DFT results

## Ba2Zn intermetallic (No. 140)
HSE06 results
calculated energy band gap: 0.00 eV

## Cs2GeS3 (No. 12)
r²SCAN results
remark: doubtful
hole effective mass mh* harmonically averaged over directions: 2.038 m₀

## ZrNbAlC (P63mc)
r²SCAN results
E_form: -0.71 eV per atom

## titanium(IV) telluride (TiTe2) (No. 43)
r²SCAN results
density of electronic states g(E) within roughly 0.4 eV on either side of the Fermi level: 0.407 states/eV per atom

## TiRu2 intermetallic (No. 187), on the lattice of MoRu2
LDA results
density of electronic states g(E) within roughly 0.2 eV on either side of the Fermi level: 1.101 states/eV per atom

## ordered Zr0.5Ti0.5SiO4 (No. 21)
PET-MAD-S 1.6 (machine-learned potential) results
atomic volume: 10.7 Å3/atom

## LuMn2Si2 (I4/mmm)
PBEsol results
net magnetization: 0.67 μB/atom

## K2SiF2Cl4 (No. 12)
r²SCAN results
max. Γ phonon freq. (computed cell): 841.8 1/cm

## MnFeSi8 (manganese iron silicide) (No. 65)
LDA results
remark: doubtful: it includes the strain energy of another functional's geometry
E_form: -0.23 eV per atom

## AgCuAl3 intermetallic (No. 107)
HSE06 results
atomic volume: 15.5 Å3/atom

## Au3CuAg2 intermetallic (No. 12)
PBEsol results
mean Ag–neighbor distance (12 nearest neighbors): 2.835 Å

## Ga4P3N (No. 8)
r²SCAN results
atomic volume: 17.8 Å3/atom

## shandite-type Ni3In2Se2
PBEsol results
atomic volume: 16.6 Å3/atom

## ordered Mg0.2Cd0.8S0.4Se0.6 (No. 160), -1.5% uniaxial strain along [0001]
PBEsol results
lowest q = 0 optical phonon frequency ν_opt (minus sign if imaginary): 24.54 1/cm

## Ca5Ga intermetallic (No. 123)
MACE-MPA-0 (machine-learned potential) results
isotropic shear modulus μ (Hill approximation): 13.27 GPa
aggregate Young's modulus Y (VRH): 32.64 GPa
elastic stiffness constant C11: 44.05 GPa
elastic stiffness constant C12: 3.06 GPa
elastic stiffness constant C13: 14.79 GPa
elastic stiffness constant C33: 27.93 GPa

## NiCuSn4 (P4/mmm)
TM results
density of electronic states g(E) within roughly 0.2 eV on either side of the Fermi level: 0.367 states/eV per atom